We ran r2SCAN+rVV10 on an isolated slab with 6 metal-atom layers built from bulk ferroelectric Pca21 ZrO2 in the (010) orientation (polar axis ∥ c, uncapped, 2×1 cell, Zr-site Gd doping in the surface cation plane, 2 Gd and 1 O vacancy per 54 Å²) (remark: not checked against measurements) and found that its mean CN_eff(Gd) is 5.0, its average nearest-neighbor bond length of Gd is 2.224 Å, its average Bader effective charge of Gd is 2.06 e, its smallest gadolinium–gadolinium spacing is 3.58 Å, its minimum Gd–oxygen vacancy separation is 2.10 Å and its mean bond-vector change far from the dopant atoms is 0.02 Å.